{"formula": "clean (110) surface of RuAl", "case": "surface Ru atom (bonded to 6 Al and 4 Ru, and to I of the adsorbate; 0.1 Å above the adsorbate-free surface's top heavy atom; one of 6 alike) beside intact adsorbed HfI4, surface coverage 1.00 nm⁻²", "xc": "r2SCAN+rVV10", "remark": "partly dissociated, with a bond stretched by over 18%", "shortest bond length Ru-Al [Å]": 2.51, "longest bond length Ru-Al [Å]": 2.64, "shortest bond length Ru-Ru [Å]": 2.76, "longest bond length Ru-Ru [Å]": 3.20, "bond length Ru-I (to the adsorbate) [Å]": 2.92}